Simulation summary

Task: estimate the optB88-vdW//rev-vdW-DF2 result for CH3NH adsorbed on Mo/N-terminated β-Mo2N(001) (remark: the same calculation in rev-vdW-DF2 missed its lab check).
Answer: formation energy (against CH4(g), NH3(g) and H2(g)) -0.23 eV

Q: What does rev-vdW-DF2//r2SCAN+rVV10 give for atomic F adsorbed on Si(111), with one CH3 on each top Si atom (coverage 0.87 per nm²) (remark: not checked against measurements; a bond of the surface opens)?
A: The adsorption energy (negative if bound) is -3.10 eV and the adsorption energy (against half a free F2 molecule) is -1.92 eV.

Q: What does RPBE give for the C40 TaSi2(0001) / 6.7 Cl atoms per nm² / C40 TaSi2(0001) junction (listed from the bottom up, close-packed rows parallel) (remark: the same calculation in r2SCAN missed its lab check; an idealized interface; the parted faces rebuild)?
A: The work of separation (at the weakest cut) is 0.21 J/m².

Task: estimate the ωB97M-V//ωB97X-D3(BJ) result for vapor-phase RhBr(CO) splitting into neutral RhBr and CO fragments (remark: not checked against measurements).
Answer: bond dissociation energy at 0 K 1.63 eV

Task: estimate the ωB97M-V//ωB97X-D3(BJ) result for the electron-impact fragmentation of SbOBr gas into the cation SbO⁺ and the atomic anion Br⁻ (remark: not checked against measurements).
Answer: thermochemical threshold energy at 0 K 7.66 eV

Q: What does rev-vdW-DF2 give for pseudomorphic Al/Ta(110) (remark: the same calculation in r2SCAN+rVV10 missed its lab check on wetting)?
A: The energy per atom to add monolayer 1 from the unstrained bulk metal (negative if it wets) is -0.76 eV, the energy per atom to add monolayer 2 from the unstrained bulk metal is -0.11 eV, the energy per atom to add monolayer 3 from the unstrained bulk metal is 0.04 eV, the change in surface energy from the first monolayer, against the bulk metal is -1.59 J/m², the binding energy per atom of the first monolayer against free atoms (positive if bound) is 4.11 eV and the energy per atom to bury the first monolayer under the substrate's top layer is 0.70 eV.

Q: What does RPBE//rev-vdW-DF2 give for an adlayer of tmeda on Ni(111) (0.85 nm² cell, tmeda: tetramethylethylenediamine) (remark: not checked against measurements)?
A: The mean adsorption energy per adsorbate (negative if bound) (1.2 per nm²) is 0.47 eV and the mean adsorption energy per adsorbate (negative if bound) (2.4 per nm²) is 0.64 eV.

Q: What does PBEsol on rescaled r2SCAN geometries give for the substitutional-interstitial Ti-O pair (Ti on the Al site) in CuAl2 (copper dialuminide) [I4/mcm] (θ phase structure, 96-site supercell) (remark: not checked against measurements; the interaction reaches far, so further shells and periodic images may matter)?
A: The binding energy (of the most stable configuration found, positive if they attract) is 0.044 eV.

Task: estimate the rev-vdW-DF2 result for CH3CH2CHCH2 adsorbed on Ir(111) (remark: this method missed its lab check on binding energies).
Answer: harmonic free energy of adsorption at 10 Pa (200 °C) -0.07 eV, harmonic free energy of adsorption at 10 Pa (300 °C) 0.20 eV and harmonic free energy of adsorption at 10 Pa (400 °C) 0.47 eV

Task: estimate the HSE06-D3(BJ)//r2SCAN+rVV10 with a CCSD(T) cluster correction result for the etch step (*O)3Si(CH3) + HCl(g) → (*O)2SiCl(CH3) + *OH (HCl breaking the Si-O back bond) on amorphous SiO2 surface bearing 4.1 Si-CH3 groups per square nanometer (at the Si that starts bonded to O at 1.62, O at 1.64, O at 1.67 and C at 1.85 Å, whose 1.62 Å bond breaks, 1.45 nm² cell) (remark: r2SCAN+rVV10 missed its lab check on barriers; a higher saddle may lie on the way; may include the release of crowding strain; one patch of a glass that a learned potential made; one site of one small amorphous model; the saddle covers only part of the step).
Answer: activation barrier (from the adsorbed state) 1.35 eV, transition-state energy (relative to the separated reactants) 1.05 eV and reverse barrier 0.34 eV

Task: estimate the r2SCAN on rescaled RPBE geometries result for O trapped at a vacancy in Co [Fm-3m] (ferromagnetic, vacancies in equilibrium, under 1 bar each of H2O and H2, if no compound forms) (remark: not checked against measurements; this functional tends to overestimate metals' moments).
Answer: log10 of the solubility in O atoms per host atom (100 °C) -37.1, log10 of the solubility in O atoms per host atom (400 °C) -21.0 and log10 of the solubility in O atoms per host atom (800 °C) -13.4

Q: What does transition-state theory on rev-vdW-DF2//r2SCAN+rVV10 give for the reaction Hf(OtBu)4 → Hf(OtBu)3* + OtBu* (Hf(OtBu)4 = tetrakis(tert-butoxo)hafnium) at a full inhibitor layer of (dimethylamino)trimethylsilane (bound by SiMe3(NMe2) → SiC5H14N* + ½ H2; 1.9 per nm²), less one molecule per cell, on pristine Ru(0001) (1.57 nm² cell, gas at 10 Pa) (remark: not checked against measurements; an unconfirmed saddle; with estimated vibrations)?
A: The log10 of the rate constant of the reaction from the adsorbed state in s⁻¹ (250 °C) is -3.0.

Q: What does r2SCAN+rVV10 give for Ag3 adsorbed on clean wurtzite ZnO(10-10) (lowest form found, unreacted with the surface) (remark: this method missed its lab check)?
A: The binding energy per atom against isolated adatoms (positive if bound) is 0.73 eV, the energy to detach one atom as an isolated adatom is 0.63 eV, the energy per atom relative to the bulk metal is 1.09 eV and the binding energy per atom against free atoms (positive if bound) is 2.09 eV.

Q: What does DFT (r2SCAN) give for Al (fcc) sigma-7 (321)[-111] symmetric tilt grain boundary with Pb solute (most stable site, one solute atom per 1.19 nm²)?
A: The shortest Pb-Al distance from the solute is 2.96 Å, the Bader charge of the Pb solute is -0.39 e and the Voronoi volume of the Pb solute is 21.3 Å³.

Q: What does LAK with a full core hole on r2SCAN geometries give for the mean spectrum of 8 random O atoms in amorphous InGaZnO4 (defect-free, quenched sample 8, 1 eV broadening, energy scale calibrated to ZnO's measured peak) (remark: not checked against measurements; a learned potential made the glass)?
A: The peak cross-section of the O K-edge absorption (the only peak) is 0.91 Mb.

Task: estimate the DFT (r2SCAN) result for a Ga atom (bonded to 4 O; 2.52 Å from the defect) at interstitial H (charge -1; as a hydroxyl; nearest metals Ga at 2.5 Å, In at 2.6 Å, Ga at 2.7 Å, Ga at 3.0 Å and Ga at 3.1 Å) in amorphous In-Ga-O with In:Ga = 1:5 (remark: such values missed their lab check; a learned potential made the glass; metals trap two of the electrons, and in HSE06 such forms are almost never as stable as charge +1).
Answer: quadrupole coupling C_Q of ⁷¹Ga -22.0 MHz and field-gradient asymmetry η 0.83